First-principles data

Q: What does PBE+D3(BJ) give for Bi substituting for Sn (next to 6 Se) in Sn2SSe3 (space group P3m1) (5.56% Bi)?
A: The unit cell dimension a is 3.811 Å, the cell length c is 11.88 Å, the average of the 6 shortest interatomic distances from the doping site is 2.843 Å and the per-atom volume change ΔV/V0 is 0.506 %.